Calculated properties

When BaPdTe (I41md) is calculated with PET-OMat-S (machine-learned potential) (remark: without LO-TO splitting), the highest optical phonon frequency at Γ is 141 cm⁻¹.

We ran MS0 on a neutral Sb-on-Ag antisite in V3Ag2SbS6 (P-62m) (36-atom cell, from the pure elements) (remark: doubtful: it includes the strain energy of another functional's geometry) and found that its formation energy E_f is -0.50 eV.

When the (010) surface of TeSe (P212121) (6.6 Å film) is calculated with DFT-r2SCAN (remark: doubtful: it includes the strain energy of another functional's geometry), the E_surf is 0.02 J m-2.

We ran DFT-PBEsol on the (100) surface of orthorhombic Cu5In (Cmmm, orthorhombic) (d_slab = 5.7 Å) and found that its D(E) averaged from about 0.2 eV below to about 0.2 eV above EF is 0.330 states/eV per atom.